First-principles data

| crystal | system | method | r(Zn-Ge), bond formed, in the product geometry [angstrom] |
|---|---|---|---|
| H-capped Ge(111) surface, one H per top-layer Ge atom | reaction Ge-H* + ZnEt2 → Ge-ZnEt* + C2H6 (ligand exchange on a hydrogen-ended surface), 1.25 nm² supercell | r²SCAN+rVV10 | 2.37 |